{"formula": "InTaSe2", "sg": "P-6m2", "case": "(0001) surface, ending in Se over Ta and, on the other side, ending in In over Se", "xc": "r2SCAN meta-GGA", "average surface energy of the two slab faces [J m⁻²]": 0.23, "directionally averaged mean tensile surface stress f [N/m]": 0.0}
{"formula": "4H-SiC", "case": "Cl atom occupying a C lattice site next to an As atom occupying a Si lattice site", "xc": "HSE06 hybrid DFT", "remark": "As_Si–Cl_C(+4) may not be converged", "magnetic moment (q = +4) [μB]": 0}
{"formula": "ZnSn0.5Si0.5As2", "sg": "I-42d", "case": "random alloy", "xc": "r²SCAN+rVV10", "average volume per atom [Å³/atom]": 23.1}
{"formula": "ZnBeSi2N4", "sg": "I-4, tetragonal", "case": "O atom occupying a N lattice site", "xc": "HSE06 hybrid DFT", "remark": "further charges may be stable", "(-/+) level relative to the valence band maximum [eV]": 4.62, "(-/+) level's depth below the conduction band minimum [eV]": 0.17}